- K2CuP4O12 (space group Cc): r2SCAN+U μ_Cu 0.78 Bohr magnetons
- Co2FeS4 (cobalt iron sulfide) (space group P4122): r2SCAN μ_Fe 3.58 Bohr magnetons